DFT results

[DFT-LDA] β-MoSi2, Si-site Ir, 1-in-18 replacement (remark: doubtful: it includes the strain energy of another functional's geometry): ΔE_sub = 1.6 eV
[DFT (PBEsol)] monoclinic PtRuTa2 (C2/m): lowest ω_opt(Γ) (< 0 if imaginary) = 66.32 cm-1
[DFT (PBEsol)] monoclinic CuAu2Pd2(110) slab (C2/m), 10.6 Å thick film: computed band gap = 0.0 eV
[hybrid DFT (HSE06)] Hg2NbF6 (P-31m), (10-10) surface, 4.3 Å film: DOS within ~0.2 eV of E_F = 0.436 states/eV per atom
[DFT (r2SCAN)] Ga7P3As4 (R3): unit-cell parameter a = 10.42 Å, c = 9.652 Å
[r2SCAN+D3(BJ)-ATM] Y3CuO (Cmcm), (100) surface, 5.3 Å film: DOS within ~0.4 eV of E_F = 0.945 states/eV per atom
[hybrid DFT (HSE06)] tetragonal NiSrGeN(100) slab (P4/nmm), 3.8 Å thick film (remark: doubtful: it includes the strain energy of another functional's geometry): E_surf = 1.0 J m⁻²
[DD-RSH-CAM] triclinic Zn2CuP2O8 (P-1), neutral missing O atom (site 3 of 4), calculated in a cell of 26 atoms: computed electronic gap between occupied and empty levels = 5.574 eV, total spin magnetic moment of the cell = 2 μB, maximum local spin moment = 0.893 μB
[DD-PBE0] monoclinic Al3Ga4N7 (Cm): computed width of the largest electronic gap close to E_F = 4.334 eV, computed electronic gap between occupied and empty levels = 4.334 eV
[DFT (PBEsol)] hexagonal SnIrCa (P-62m): mean atomic volume = 21 Å3/atom
[DFT (PBEsol)] RhTaO4 (P2/c), neutral O vacancy (next to 1 Rh and 2 Ta), 48-atom cell: computed width of the largest electronic gap close to E_F = 0.506 eV, computed electronic gap between occupied and empty levels = 0.506 eV
[MACE-MPA-0 (machine-learned potential)] orthorhombic Sn3Rh5 (Cmmm), Sn-site In (8-fold site), 1-in-12 replacement: ΔE_sub = 0.4 eV